We ran DFT (PBEsol) on an antimony-on-phosphorus substitution (site 3 of 4) in ordered In0.625Ga0.375P0.5As0.5 (R3m) (1 of 12 replaced) (remark: doubtful: it relaxed to a cell whose proportions differ from the given one's by over 8%) and found that its substitution energy E_sub is 0.75 eV.
We ran MS-B86bl on an arsenic-on-antimony substitution in Zr6PtSb2 (P31m) (1 of 12 replaced) (remark: doubtful: it includes the strain energy of another functional's geometry) and found that its substitution energy E_sub is -0.46 eV.
We ran hybrid DFT (HSE06) on a silicon-on-gallium substitution (14-fold site) in ScCoGa3 (Pm-3m) (1 of 18 replaced) and found that its substitution energy E_sub is 0.14 eV.
We ran r2SCAN+rVV10 on a germanium-on-aluminum substitution (site 2 of 2) in Ga3Al4N7 (C2/m) (1 of 16 replaced) and found that its substitution energy E_sub is 5.35 eV.
When a tin-on-palladium substitution in SrZrPdTe3 (P2_1/m) (1 of 4 replaced) is calculated with vdW-DF-cx (remark: doubtful: it includes the strain energy of another functional's geometry), the substitution energy E_sub is 1.09 eV.
When Br substituting for Te in tetradymite (Bi2Te2S) (R-3m) (1 in 14) is calculated with HSE06+D3(BJ), the substitution energy E_sub is -0.16 eV.
When an yttrium-on-barium substitution in barium titanium oxide (P2_1/m) (1 of 6 replaced) is calculated with DFT (r2SCAN), the substitution energy E_sub is 0.20 eV.
We ran optPBE-vdW on Ta substituting for Rh in Ti2Rh (I4/mmm) (1 in 9) and found that its substitution energy E_sub is 2.50 eV.
We ran hybrid DFT (HSE06) on F substituting for Cl in Cu2Te2O5Cl2 (P-4) (1 in 8) (remark: not the ground state) and found that its substitution energy E_sub is -1.48 eV.
When Cu substituting for Ni in NbNi2Si2 (I4/mmm) (1 in 10) is calculated with hybrid DFT (HSE06), the substitution energy E_sub is 0.85 eV.
When a cadmium-on-indium substitution (5-fold site) in Sr3In7Ga4 (P-1) (1 of 14 replaced) is calculated with r2SCAN+SOC (remark: doubtful: it includes the strain energy of another functional's geometry), the substitution energy E_sub is 0.12 eV.
When a fluorine-on-oxygen substitution (next to 1 Ga and 1 Nb) in Ba2GaNbO6 (P4/mmm) (1 of 24 replaced) is calculated with DFT (r2SCAN), the substitution energy E_sub is -0.92 eV.